Calculated properties

crystal  space group  case  theory  remark  result  lab value
MgScGa  F-43m  (110) surface, 9.0 Å film  DFT (LDA)  -  electron affinity (EA) 3.89 eV  -
Sc2VAlO6  R3  Si substituting for Al, 1 in 4  DFT-HSE06  doubtful: the run may have ended in a false, metastable or unconverged electronic or spin state  theoretical widest band gap in the vicinity of the Fermi level 2.050 eV; theoretical HOMO-LUMO gap 0.000 eV; largest atomic spin magnetic moment 1.832 μB  -
tetragonal GeP  I4mm  (110) surface, 5.0 Å film  DFT-PBEsol  doubtful  density of electronic states g(E) within roughly 0.2 eV on either side of the Fermi level 0.391 states/eV per atom  -
AgAlO2  I-42d  neutral O interstitial, 32-atom cell, from the pure elements  r2SCAN+D3(BJ)-ATM  -  ΔEf 1.37 eV  -
Ni5Pd4Co7  Pmm2, orthorhombic  Ir-on-Co substitution (Ir_Co) (site 5 of 7), with 7.14% iridium  DFT-r2SCAN  -  cell parameter a 2.594 Å; lattice constant b 4.186 Å; unit-cell edge length c 17.70 Å; average distance from the impurity site to the 12 nearest atoms 2.598 Å; ΔV_atom/V_atom 1.312 %  -
Cu2Pd9Cr  P4/mmm, tetragonal  neutral vacancy on the Pd sublattice (V_Pd) (site 3 of 4), 48-atom simulation cell, with respect to the elemental phases  DFT-PBEsol  not the ground state  ΔEf 1.47 eV  -
Hf2PtNiSi2  R3m  (11-20) surface, 4.2 Å film  DFT-r2SCAN  -  mean nearest-neighbour distance 2.417 Å; slab thickness between the outermost nuclei 2.188 Å; minimum atomic pair distance r_min 2.331 Å  -
TaZn2N3(100) slab  Cmc21, orthorhombic  4.9 Å thick film  DFT-r2SCAN  -  valence band maximum below the vacuum level 5.58 eV  -
LiVN2  I-42d  Hg substituting for Li, 1 in 8  DFT-r2SCAN  doubtful: the moment doesn't fit the electron count, so bands are partly filled on this k-mesh  theoretical widest band gap in the vicinity of the Fermi level 1.321 eV; theoretical HOMO-LUMO gap 0.000 eV  -
rhombohedral Bi2Se3  R-3m  -  HSE06+D3(BJ)  -  theoretical widest band gap in the vicinity of the Fermi level 0.576 eV; theoretical HOMO-LUMO gap 0.576 eV  band gap = 0.27 eV (tetradymite, 298 K)
BaMo6Te6  P-6  Sb substituting for Mo (site 1 of 2), 1 in 12  TM  -  M_tot per cell 0.999 μB; largest atomic spin magnetic moment 0.145 μB  -
MnCu4Te4  I-42m, tetragonal  -  DFT-r2SCAN  doubtful: it includes the strain energy of another functional's geometry  heat of formation -0.18 eV per atom  -
WTa2Ge3Si3(001) slab  C2, monoclinic  19.8 Å thick film  OFR2  -  density of electronic states g(E) within roughly 0.2 eV on either side of the Fermi level 0.459 states/eV per atom  -
V3Sc2O8(100) slab  C2/m, monoclinic  14.9 Å thick film  DFT-r2SCAN  -  mean nearest-neighbour distance 1.949 Å; slab thickness between the outermost nuclei 13.58 Å; minimum atomic pair distance r_min 1.884 Å  -
In2Pt8Ni3Fe3  Fmm2, orthorhombic  -  MACE-MPA-0 (machine-learned potential)  -  arithmetic mean of the Voigt and Reuss shear moduli 69.78 GPa; isotropic Young's modulus in the Voigt–Reuss–Hill (VRH) scheme 186.4 GPa; maximum zone-centre phonon frequency ω_max of the modelled cell 211.5 1/cm; mixing energy relative to Fe3Pt4In and Ni3Pt4In in the Pmmm structure -37.01 meV per atom; νH 0.336; longitudinal sound velocity vl (polycrystalline) 4.341 km/s  -
FeCr3  R-3m, rhombohedral  -  MS1  -  density of electronic states g(E) within roughly 0.2 eV on either side of the Fermi level 0.839 states/eV per atom; average Fermi velocity 4.015 10⁵ m/s; spin polarisation near the Fermi level 29.55 %; largest atomic spin magnetic moment 1.768 μB  -
LaScRhSi2  I-4m2  (100) surface, 4.2 Å film  DFT-PBEsol  -  E_vac − EF 2.77 eV  -
LaCa  P4/nmm, tetragonal  -  MACE-MPA-0 (machine-learned potential)  -  V/N 39.7 Å^3/atom  -
Bi3Ca3As2PSeS2  P1, triclinic  -  AM05  -  direction-averaged hole mass mh (harmonic mean) 0.353 mₑ  -
FeVTi2(110) slab  P4/mmm, tetragonal  8.3 Å thick film  DFT-PBEsol  -  mean nearest-neighbour distance 2.470 Å; slab thickness between the outermost nuclei 6.284 Å; minimum atomic pair distance r_min 2.401 Å  -
Sc5AsTe5  C2/m, monoclinic  -  DFT-PBEsol  -  theoretical bandgap 0.00 eV  -
InSc2N3  P4/mmm, tetragonal  neutral vacancy on the In sublattice (V_In), 48-site supercell  DD-r2SCANH  doubtful  M_tot per cell 1 μB  -
Au2SbF8  C2/m, monoclinic  two-dimensional structure, 1 ML  HSE06+D3(BJ)  doubtful: the k-mesh, or the interpolation on it, may be too coarse  E_vac − EF 8.28 eV  -
BaAu  Pnma  -  HSE12s  -  density of electronic states g(E) within roughly 0.4 eV on either side of the Fermi level 0.580 states/eV per atom  -
Ti2PS2  R-3m  sheet, 1 layer  r2SCAN+D3(BJ)  -  density of electronic states g(E) within roughly 0.2 eV on either side of the Fermi level 0.465 states/eV per atom  -
MoCuAl4  P4/mmm  Co substituting for Cu, 1 in 4  DFT-PBEsol  -  density of electronic states g(E) within roughly 0.4 eV on either side of the Fermi level 0.544 states/eV per atom  -
BiZr(001) slab  P213, cubic  11.5 Å thick film  DFT-r2SCAN  -  density of electronic states g(E) within roughly 0.4 eV on either side of the Fermi level 0.598 states/eV per atom  -
AmP(001) slab  Fm-3m, cubic  16.8 Å thick film  PBEsol+SOC  -  theoretical bandgap 0.00 eV  -
Al5RhIr4  P4/mmm, tetragonal  -  rMS-RPBEl  doubtful: it includes the strain energy of another functional's geometry  heat of formation -1.02 eV per atom  -
Ga2TeSe  P-6m2  Sb substituting for Te, 1 in 8  r2SCAN+D3(BJ)  -  cell parameter a 3.924 Å; unit-cell edge length c 16.27 Å; average distance from the impurity site to the 3 nearest atoms 2.601 Å; ΔV_atom/V_atom -1.198 %  -
SrCaPd6Ga  Cm  -  DFT-PBEsol  -  heat of formation -0.59 eV per atom  -
Sn3SeTe2  P-3m1, trigonal  P-on-Se substitution (P_Se), substitution level 1/4  MACE-MPA-0 (machine-learned potential)  -  ΔE_sub 1.09 eV  -